DFT results

Crystal, Space group, Functional, Self-consistent anisotropy constant K in PBE [MJ/m³], Self-consistent anisotropy energy per magnetic atom in PBE [meV]
Cs2FeAuF6, Fm-3m, "PBE with spin-orbit coupling, self-consistent", -1.12, -1.229
KBiFe2O5, P4/mmm, "PBE with spin-orbit coupling, self-consistent", -4.01, -1.468